{"formula": "TaZr on amorphous ZrO2", "xc": "DFT-r2SCAN", "remark": "a learned potential made the glass; this method failed a lab check: effective work function on HfO₂", "effective work function [eV]": 3.80}